compound & space group & case & functional & remark & result \\
\hline
rhombohedral CdIn$_4$P$_4$S & #160 & +2% equibiaxial strain in (0001) & GGA-PBEsol & - & theoretical bandgap 0.39 eV \\
orthorhombic Co$_5$Si$_3$ & #65 & - & r²SCAN & - & net magnetization 0.16 μ_B/atom \\
monoclinic Mg$_2$MnCl$_6$ & #12 & ferromagnetic order & rMS-RPBEl & doubtful & direction-averaged hole mass m$_h$ (harmonic mean) 1.681 m_0 \\
trigonal BaBe$_2$NiB$_2$O$_6$F$_2$ & #147 & - & DD-r2SCANH & - & maximum site-projected spin moment 1.800 μB \\